Compound  Symmetry  Case  Method  Remark  Result
rhombohedral tungsten telluride  R3m  -  r2SCAN+rVV10  -  volume 25.9 Å³/atom
monoclinic NbS<sub>4</sub>Sc  P2/m  (100) biaxial strain, ε = +2.25%  PBE+D3(BJ)  -  lattice parameter along the a axis 5.504 Å; cell length b 3.566 Å; unit cell dimension c 6.277 Å; volumetric mass density 3.587 g cm⁻³; mean nearest-neighbor separation 2.470 Å; distance from scandium to the closest atom in its first coordination shell 2.545 Å
trigonal Hg<sub>4</sub>SSe<sub>2</sub>Te  P3m1  -  MACE-MPA-0 (machine-learned potential)  -  softest optical mode frequency at q = 0 (negative if unstable) 12.67 1/cm
trigonal As<sub>6</sub>Ga<sub>5</sub>In  P3m1  -  PBEsol  -  volumetric mass density 5.356 g cm⁻³; mean nearest-neighbor separation 2.470 Å; lattice parameter along the a axis 4.039 Å; unit cell dimension c 20.04 Å; ⟨d⟩ from the As site to its 4 NNs 2.485 Å
orthorhombic CdClHgP  Pmm2  -  PBE+D3(BJ)  without LO-TO splitting  top zone-centre optical mode 372 1/cm
Ta2Nb4S15  Cm  -  r2SCAN  -  effective mass of electrons 0.64 m₀
rhombohedral AsGaInN  R3m  -  SCAN  doubtful  ⟨v<sub>F</sub>⟩ 3.661 10⁵ m/s
tetragonal Co<sub>6</sub>MoTi  P4/mmm  -  SevenNet-0 (machine-learned potential)  -  Hill-averaged shear modulus G<sub>H</sub> 54.06 GPa; Hill Young's modulus E<sub>H</sub> 148.3 GPa; C<sub>11</sub> 298.1 GPa; C<sub>12</sub> 118.0 GPa; C<sub>13</sub> 169.9 GPa; C<sub>33</sub> 228.5 GPa